Computed values

compound & symmetry & case & theory & remark & isotropic part of the zinc-67 hyperfine coupling [MHz] & ⁶⁷Zn anisotropic hyperfine constant b (A∥ = a + 2b) [MHz] \\
\hline
wurtzite ZnO & P63mc & C on O's site, charge -1, spin 1/2, about C1 symmetry, nucleus: Zn with 1 C at 1.95 Å and 3 O at 1.98 to 2.04 Å, 1.95 Å from the atom with the most spin & DD-PBE0 on HSE06 geometries & rough, as it's sensitive to the k-mesh; the isotropic part lacks core polarization & 27.2 & 5.51 \\